Simulation summary

PBEsol on HSE06 geometries gives a complex of a calcium atom occupying an aluminum lattice site and a calcium atom occupying an aluminum lattice site in 2H-aluminium nitride (charge state +1, total spin 3/2, approximate point group C1) (remark: the ground state is unsure) an integrated spin density summed over all Al sites of 0.04 electrons, an integrated spin density summed over all Ca sites of 0.14 electrons and an integrated spin density summed over all N sites of 2.81 electrons. rev-vdW-DF2 gives CH3NH adsorbate on Al/Cu-terminated η2-CuAl(001) slab (axes b < c < a) a shortest adsorbate-to-substrate N–Al bond distance of 2.05 Å, a carbon–hydrogen bond length in the adsorbate of 1.10 Å, a carbon–nitrogen bond length in the adsorbate of 1.48 Å and a nitrogen–hydrogen bond length in the adsorbate of 1.03 Å. LDA + Kubo-Greenwood on PBEsol geometries predicts that randomly placed Cr vacancies in cubic trichromium silicide (Cr3Si) (space group Pm-3n) (defect concentration 8% on the Cr sublattice, 6.2 per 100 sites overall, FM starting configuration, frozen lattice, orientationally averaged) (remark: from only one cell) has a spin-up residual resistivity (spin parallel to the initial moments) of 210 μΩ-cm and a residual electrical resistivity of the down-spin subband alone (initial moments taken as spin up) of 210 μΩ-cm. PBE0-D3(BJ)/SMD//B3LYP-D4 gives the Si–O scission in SiF3–OAl(OH)3⁻ by HF2⁻ in aqueous solution (cluster model for Al-bearing silicate) (microsolvated by 3 extra waters, 1 mol/L etchant, associative route, not the most favorable path found) (remark: this method missed its lab check; continuum solvation is poor at so high a charge; the metal has fewer neighbors than in many solids, so may react far more easily than its film; the metal may hold too few waters; forms with a further bridge, which can be much lower, were left out) a Gibbs free energy barrier at 25 °C (largest rise from the reactants or any preceding minimum) of 44.1 kJ/mol. DFT-PBEsol predicts that the band of the Mo-O stretch of O bonded to Mo (mixed with the Si-O stretch of O bonded to Mo and Si; the lower in wavenumber of 2 such; one mode per cell) at the reacting site after the step O-MoOCl3* + H → O-MoOCl2* + HCl (earlier: MoOCl4 binds at O-H and loses Cl as HCl) on α-cristobalite SiO2(101) with 4.9 single silanols per nm² (1.6 nm² cell) (remark: such values missed their lab check in r2SCAN+rVV10; the product may have lower forms) has a harmonic normal-mode frequency of 985 cm^-1. rev-vdW-DF2//r²SCAN+rVV10 gives the reaction 1/2 N2(g) → N(surface) on C54-TiSi2(001), restructured from the clean surface, after adsorbing 15.3 N per nm² (lateral cell area of 1.57 nm²) (remark: not checked against measurements; a rebuilt layer, which a real surface needn't reach) a mean energy change of the reaction on going from zero to this coverage of -1.52 eV and a ΔEr averaged over the coverage interval starting at 11.5 nm⁻² and ending at this coverage of -1.51 eV. DFT-PBEsol gives Mg solute atom at the [001] symmetric tilt Σ5 (310) grain boundary in face-centred cubic Ir (solute coverage of one atom per 0.94 nm²) (remark: only its sign in r2SCAN was checked against measurements) a free-surface minus interface segregation energy per solute atom (Rice-Wang, negative = embrittling), with the solute at its as-cleaved surface site of -0.20 eV. DFT-HSE06 gives a complex of a copper atom occupying a zinc lattice site and a magnesium atom occupying a zinc lattice site in wurtzite zinc monoxide (charge +1, spin 1, about C1 symmetry, nucleus: O with 1 Cu at 1.89 Å and 3 Zn at 1.99 to 2.04 Å, 1.89 Å from the atom with the most spin) a ¹⁷O isotropic hyperfine coupling constant of -11.2 MHz, a ¹⁷O anisotropic HFCC A_aniso (A∥ = A_iso + 2A_aniso) of -8.72 MHz, a ¹⁷O quadrupole coupling constant of -1.93 MHz, a η_EFG of 0.43, an integrated spin magnetization in the atom's Voronoi volume of 0.154 electrons and an atomic s spin population ρs (PAW sphere) of 0.004 electrons. r²SCAN with HSE06 band edges predicts that Sr on Te's site in α-TeO2 (space group P41212) (remark: a further charge may be stable; a charge may not be stable) has a max. stable charge state q of 0.00 e and a lower end of the stable charge-state range of -2 e. HSE06 on r²SCAN geometries gives an O atom (bonded to 3 In and 1 Zn; 3.06 Å from the defect) at interstitial H (charge +1; as a hydroxyl; nearest metals In at 2.8 Å, In at 2.9 Å, In at 2.9 Å, In at 3.0 Å and In at 3.0 Å) in amorphous In-Ga-Zn-O (In:Ga:Zn = 10:1:1) (remark: such values missed their lab check; a learned potential made the glass; includes a lasting rearrangement of the glass; the sign means little, as η is near 1) a ¹⁷O quadrupolar coupling constant C_Q of -3.01 MHz. HSE06-D3(BJ)//r²SCAN+rVV10 gives the ligand transfer F* + Al(CH3)3 → CH3* + AlF(CH3)2, which hands CH3 to a top Zr atom (originally bonded to 6 F; already with 1 CH3 in place of as many F) on ZrF4 (β polymorph), (100) surface (lateral cell area of 1.54 nm²) (remark: not checked against measurements; the product has a lower form) a ΔEr from the lowest-energy bound state found to the separated products of 2.05 eV. rev-vdW-DF2 predicts that CH3C(C)(CH2)NH2(a) → CH3C(CH2)NH2(a) + C(a) on the platinum (111) surface (remark: this method missed its lab check) has an energy barrier for the surface reaction from the adsorbed initial state of 0.63 eV. PBEsol on rescaled r²SCAN geometries predicts that an added carbon atom in amorphous Mo2C (averaged over structural models, ZPE neglected) (remark: not checked against measurements; exchange with the host's own atoms wasn't searched, and may be easier; for H in metallic glasses such barriers are mostly above the measured ones; a learned potential made the glass) has an activation energy for carbon permeation per atom, relative to diamond of 2.28 eV. r²SCAN molecular dynamics predicts that the recoil ejection of Mo from the surface of initially bare Mo(100), then modified (added N: 10.1 per nm²) (kick along the outward normal to the Mo atom, which has 9 Mo-Mo and 4 Mo-N bonds to the surface and lies 0.25 Å below the highest atom, 0.79 nm² cell at 0 K) (remark: not checked against measurements) has an estimated outward kinetic energy of the ejected Mo atom after a recoil of 7.634 eV of 0.23 eV and an estimated outward kinetic energy of the ejected Mo atom after a recoil of 10.94 eV of 3.49 eV. rev-vdW-DF2 predicts that Si3H8* + F* → SiH3SiH2SiH2* + HF* on the Si-terminated HfSi(210) surface (b < c < a) (remark: not checked against measurements; an adsorbate has partly split) has a reaction energy for separately adsorbed reactants and products of 1.11 eV. DFT-PBEsol predicts that B diffusion along the coincidence interface of Mo(001) with TiN(001) (domain-matched at 8:9 surface unit cells, 45° twist, TiN carrying strains of -0.7% and -0.7%) (remark: the same calculation in r2SCAN missed its lab check; an idealized interface) has an activation energy for migration of interstitial B along [010] of 1.50 eV and an activation energy for migration of interstitial B along [-100] of 1.50 eV. rev-vdW-DF2 predicts that an ordered monolayer of the thiol C6HF5S (R-SH → RS* + ½ H2, R = pentafluorophenyl) on clean Ta(110) (packing density 4.35 molecules/nm², 2 per supercell) (remark: this kind of calculation missed its lab check) has a z_max(molecules) − z_max(uncoated surface), excluding H atoms of 7.6 Å. r²SCAN+rVV10 predicts that a shorted capacitor of (0001)-oriented wurtzite-type GaN with (001)-oriented, VO2-terminated SrVO3 electrodes (cubic-phase perovskite SrVO3 strained onto a film of 8 cation planes, atomically abrupt contacts, single-domain state) (remark: the same calculation in HSE06 missed its lab check; an electrode reconstructed; sensitive to spin; a band edge is near the Fermi level in r2SCAN+rVV10, so carriers may spill into the film; in GaN, electron barriers came out too high and hole barriers too low) has an electron barrier height for polarization directed away from the interface of 1.47 eV, a conduction-band offset from the electrode Fermi level (P toward the interface) of -0.11 eV, a hole barrier height for polarization directed away from the interface of 0.86 eV and a Φp (P pointing toward the interface) of 2.44 eV. HSE06 on r²SCAN geometries predicts that an O atom (bonded to 3 Ga; to 4 Ga without the defect; 3.62 Å from the defect) at an O vacancy (charge +2; the missing O was bonded to 2 Ga; nearest metals Ga at 2.5 Å, Ga at 2.9 Å, Ga at 3.2 Å, Ga at 3.4 Å and Ga at 3.6 Å) in a-Ga2O3 (remark: such values missed their lab check; a learned potential made the glass; includes a lasting rearrangement of the glass) has a ¹⁷O quadrupolar coupling constant C_Q of 6.58 MHz. r²SCAN+rVV10 predicts that Er-substituted polar orthorhombic ZrO2 with Er on 6.25% of cation sites and 1.56% of the O sites vacant to compensate it (biaxially strained (0%) (111) film, single Zr30Er2O63 SQS, coherent polarization reversal through the tetragonal structure) (remark: 4f levels left out) has a transition-state volume per cation of 34.17 Å³ and a computed bandgap energy (at the transition state) of 4.09 eV. r²SCAN+rVV10 predicts that the (010) 180° domain wall in orthorhombic Pca21 Hf0.944La0.028Ta0.028O2 (tetragonal order parameter not reversed, polar layers in phase, one randomly generated arrangement with 216 sites) (remark: not checked against measurements; its three steps pass no Ta) has a mean energy barrier for flat domain-wall motion by one step, with O remaining inside its cation tetrahedron of 78 mJ/m². optB88-vdW//rev-vdW-DF2 gives the reaction Al(C2H5)2(Cp)* → Al(C2H5)(Cp)* + C2H5* on Al-terminated θ-CuAl2(001) (remark: the same calculation in rev-vdW-DF2 missed its lab check; an adsorbate's ring lies on the surface, and has nearly left its metal) an energy barrier for the surface reaction from the adsorbed initial state of 0.17 eV. r²SCAN+rVV10 gives a free-standing rutile (P42/mnm) TiO2(110) slab with 6 cation layers (2×1 cell, bare faces, 1 lanthanum in place of titanium and 1 fluorine in place of oxygen per 38 Å² cell, dopants in the middle layers) (remark: not checked against measurements) a shortest La–F distance of 2.92 Å and a mean Δ(bond vector) far from dopants of 0.05 Å. DFT-HSE06 predicts that Hf on Al's site next to a vacancy of Al in α-Al2O3 (space group R-3c) (charge 0, spin 1, about C1 symmetry, nucleus: Al with 6 O at 1.83 to 1.96 Å, 1.88 Å from the atom with the most spin) (remark: the isotropic part lacks core polarization) has an a_iso(²⁷Al) of -9.77 MHz and a ²⁷Al dipolar hyperfine coupling b (A∥ = a_iso + 2b) of 0.69 MHz.